Compound & Space group & Functional & Compression modulus [GPa] & lab value \\
\hline
orthorhombic Mg$_{2}$Rh$_{3}$Si (magnesium rhodium silicide) & #65 & r2SCAN meta-GGA & 157 & - \\
tetragonal Ti$_{5}$GeSb$_{2}$ & #140 & r2SCAN meta-GGA & 130 & - \\
orthorhombic Ca$_{5}$Nb$_{5}$O$_{17}$ (calcium niobium oxide) & #58 & r2SCAN meta-GGA & 124 & - \\
tetragonal Be$_{2}$Lu$_{2}$SiO$_{7}$ & #113 & r2SCAN+rVV10 & 182 & - \\
orthorhombic CsNiFeF$_{6}$ (cesium nickel iron fluoride) & #74 & r2SCAN+U & 60 & - \\
tetragonal TlNi$_{2}$S$_{2}$ (thallium nickel sulfide) & #139 & r2SCAN meta-GGA & 52 & - \\
tetragonal intermetallic FePd$_{4}$ & #123 & r2SCAN meta-GGA & 185 & - \\
tetragonal Zn$_{5}$SeS$_{4}$ & #119 & r2SCAN meta-GGA & 76 & - \\
triclinic BaLu$_{7}$W$_{8}$O$_{32}$ (barium lutetium tungsten oxide) & #1 & r2SCAN+U & 153 & - \\
spinel CrFeZnO$_{4}$ & #74 & r2SCAN+U & 191 & - \\
GdMoB4 & Pbam & r2SCAN meta-GGA & 217 & - \\
pyrochlore Lu2Ge2O7 & Fd-3m & r2SCAN+rVV10 & 231 & - \\
rutile (titanium dioxide) & - & r2SCAN meta-GGA & 235 & bulk modulus 211.5 GPa (rutile, adiabatic) \\
cubic intermetallic ScNi$_{4}$Zn & #216 & r2SCAN meta-GGA & 168 & - \\
orthorhombic intermetallic Fe$_{4}$GaAl$_{3}$ & #47 & r2SCAN meta-GGA & 141 & - \\
Al3 Ho1 Pd2 & P6/mmm, #191 & r2SCAN meta-GGA & 126 & - \\
hexagonal Sc$_{3}$Si$_{5}$ (scandium silicide) & #189 & r2SCAN+rVV10 & 104 & - \\
hexagonal BiSc$_{6}$S$_{4}$ (bismuth scandium sulfide) & #194 & r2SCAN+rVV10 & 90 & - \\
LiPt3B & P-62m & r2SCAN meta-GGA & 195 & - \\
triclinic Sc$_{4}$NiZn$_{3}$Ag$_{8}$F$_{28}$ & #2 & r2SCAN meta-GGA & 69 & - \\
orthorhombic SrMnSi$_{2}$ (strontium manganese silicide) & #63 & r2SCAN meta-GGA & 64 & - \\
hexagonal ZrO & P-62m & DFT-LDA & 230 & - \\
cubic intermetallic Mn$_{5}$Co$_{3}$ & #229 & r2SCAN+rVV10 & 157 & - \\
Hg7Cd8PtTe8S8 & P1 & r2SCAN+rVV10 & 50 & - \\
trigonal TlZrTe$_{2}$ (thallium zirconium telluride) & #164 & r2SCAN+rVV10 & 42 & - \\
rhombohedral ZrRb$_{2}$Te$_{3}$O$_{12}$ & #166 & r2SCAN meta-GGA & 117 & - \\
monoclinic Hf$_{2}$NbC$_{2}$ (hafnium niobium carbide) & #15 & DFT (PBEsol) & 199 & - \\
monoclinic SnCu$_{2}$SeS$_{2}$ & #9 & r2SCAN meta-GGA & 70 & - \\
hexagonal intermetallic BaIr$_{2}$In$_{9}$ & #191 & r2SCAN+rVV10 & 73 & - \\
MnIr5 & P2/m & r2SCAN meta-GGA & 313 & - \\
Li2HgSiSe4 & I-42m & r2SCAN+rVV10 & 40 & - \\
MoNCl3 & P-1 & r2SCAN meta-GGA & 8 & - \\